Computed values

formula; space group; system; expt.; functional; remark; result
HfSnO4; P21212; -; -; r2SCAN; -; formation energy -2.8 eV/atom
Zn5Co4Ge3; P4mm, tetragonal; -; -; PBEsol; -; formation energy -0.1 eV/atom
GaAs (Ga knock-on, strain −0.5%); -; -; -; VASP (LDA); -; "threshold displacement energy 8.07 eV; e-beam energy at the onset of atomic displacement 212 keV; Frenkel defect energy 4.52 eV; recombination barrier 0.341 eV"
GaP, doped with 10^19.6 cm⁻³ Zn, grown at 700 °C with anion share 0.2 and 10^−2 bar of hydrogen, annealed at 500 °C; -; -; -; VASP (PBEsol with hybrid band edges); -; "log10 hole carrier concentration (cm-3) 18.41; log10(compensating charge concentration [cm^-3]) 19.11; dopant supersaturation 0.181 eV"
yttrium monochloride (YCl); R-3m, rhombohedral; -; -; r²SCAN+rVV10; the magnetic order is undecided; total magnetic moment per atom 0.4 μB per atom
cubic magnesium peroxide; -; -; formation enthalpy = -622 kJ/mol (298 K); r2SCAN; -; formation energy -1.9 eV/atom
NiSrGe; Pnma, orthorhombic; -; -; r2SCAN; -; "volumetric mass density 5.38 g cm⁻³; energy above the convex hull of competing phases -32 meV/atom; energy of cohesion 3.99 eV/atom; density of states at the Fermi energy 0.54 per eV per atom"
CsPt5GaP2; P4/mmm; (001) surface; -; r²SCAN+rVV10; -; workfunction 1.2 eV
MoS2 with 50% WS2, doped with 10^20.7 cm⁻³ Nb, grown at 925 °C with anion share 0.88 and 10^−3.5 bar of hydrogen, annealed at 425 °C; -; -; -; HSE06 defect energies with mass action; hydrogen from H2 or its compound with the anion, whichever gives it the lower chemical potential; "log10 hole carrier concentration (cm-3) 20.70; log10 dopant solubility [cm^-3] 20.57; dopant supersaturation 0.0899 eV"
(001) Be2Ir2Ti surface; I4/mmm, tetragonal; -; -; RPBE; -; "N adsorption energy (RPBE) -0.32 eV; O adsorption energy (RPBE) -0.54 eV; RPBE adsorption energy difference E_ads(N) − E_ads(O) 0.22 eV"
Al4CoMn; F222, orthorhombic; -; -; r2SCAN; -; theoretical min. direct gap 0.75 eV
FrSbO3; P-31c, trigonal; -; -; HSE06+D3; -; formation energy -1.6 eV/atom